{"formula": "layered hexagonal (held flat) AlN with Zn on 8.33% of the cation sites and Sn on 8.33% of the cation sites", "case": "stress-free, one quasi-random Al40Zn4Sn4N48 cell", "xc": "r2SCAN+rVV10", "effective coordination number of Al": 4.4, "mean bond length of Al [Å]": 1.944, "effective coordination number of Zn": 4.6, "mean bond length of Zn [Å]": 2.070, "effective coordination number of Sn": 4.7, "mean bond length of Sn [Å]": 2.067}
{"formula": "rock salt-type AlN:Fe (4.17% of cations)", "case": "fully relaxed, single Al46Fe2N48 SQS", "xc": "r2SCAN+rVV10", "effective coordination number of Al": 6.0, "mean bond length of Al [Å]": 2.020, "effective coordination number of Fe": 6.0, "mean bond length of Fe [Å]": 2.076, "effective coordination number of N": 6.0, "mean bond length of N [Å]": 2.022}
{"formula": "layered hexagonal (held flat) AlN with Hf on 6.25% of the cation sites and compensating vacancies on 2.08% of the cation sites", "case": "clamped to the wurtzite phase's (0001) plane at +2% biaxial strain, one quasi-random Al44Hf3N48 cell", "xc": "r2SCAN+rVV10", "effective coordination number of Al": 3.9, "mean bond length of Al [Å]": 1.875, "effective coordination number of Hf": 4.6, "mean bond length of Hf [Å]": 2.034, "effective coordination number of N": 3.8, "mean bond length of N [Å]": 1.883}
{"formula": "Mg/Si co-substituted Al0.75Sc0.25N in the layered hexagonal phase, kept flat, with cation-site fractions of 2.08% and 2.08%, respectively", "case": "fully relaxed, single Al34Sc12SiMgN48 SQS", "xc": "r2SCAN+rVV10", "effective coordination number of Al": 4.6, "mean bond length of Al [Å]": 1.969, "effective coordination number of Sc": 4.9, "mean bond length of Sc [Å]": 2.102, "effective coordination number of Mg": 4.6, "mean bond length of Mg [Å]": 2.073}
{"formula": "P21/c monoclinic phase of ZrO2 with Al dopants on 3.12% of cation sites and V co-dopants on 3.12%", "case": "fully relaxed, single Zr30AlVO64 SQS", "xc": "r2SCAN+rVV10", "effective coordination number of Al": 5.6, "mean bond length of Al [Å]": 1.956, "effective coordination number of Zr": 6.6, "mean bond length of Zr [Å]": 2.134, "effective coordination number of V": 4.3, "mean bond length of V [Å]": 1.816}
{"formula": "layered hexagonal (held flat) AlN with Mg on 25% of the cation sites and Sn on 25% of the cation sites", "case": "stress-free, one quasi-random Al24Mg12Sn12N48 cell", "xc": "r2SCAN+rVV10", "effective coordination number of Al": 4.3, "mean bond length of Al [Å]": 1.962, "effective coordination number of Mg": 4.6, "mean bond length of Mg [Å]": 2.117, "effective coordination number of Sn": 4.6, "mean bond length of Sn [Å]": 2.093}
{"formula": "(Be, Si)-codoped AlN in the rocksalt structure (8.33% and 8.33% of cation sites, respectively)", "case": "fully relaxed, single Al40Be4Si4N48 SQS", "xc": "r2SCAN+rVV10", "effective coordination number of Al": 6.0, "mean bond length of Al [Å]": 2.007, "effective coordination number of Si": 5.9, "mean bond length of Si [Å]": 1.921, "effective coordination number of Be": 4.2, "mean bond length of Be [Å]": 1.881}